Calculated properties

With r2SCAN+rVV10, we obtain for Tl2Ce2PaS6 (C2/m, No. 12) a magnetisation of 0.11 T.
Calculations on Y12Cu5Bi (Immm, No. 71) with DFT-r2SCAN yield a magnetisation of 0.023 T and a spin polarisation at Fermi level of -2 %.
With DFT-r2SCAN, we obtain for Li3Y3PaS8 (R-3m, No. 166) a magnetisation of 0.035 T.
Calculations on Cr3Co2N (P4132, No. 213) with DFT-r2SCAN yield a magnetisation of 0.92 T and a spin polarisation at Fermi level of 21 %.
With DFT-r2SCAN, we obtain for BaNb5O13 (Pbcm, No. 57) a magnetisation of 0.045 T and a spin polarisation at Fermi level of 66 %.
Calculations on Ni5Pt6P (Immm) with DFT-r2SCAN yield a magnetisation of 0.42 T and a spin polarisation at Fermi level of -54 %.
With DFT-r2SCAN, we obtain for CuCr4TiSe8 (F-43m, No. 216) a magnetisation of 0.52 T and a spin polarisation at Fermi level of 100 %.
Calculations on Cs2CeNp2Se6 (C2/m) with r2SCAN+rVV10 yield a magnetisation of 0.23 T.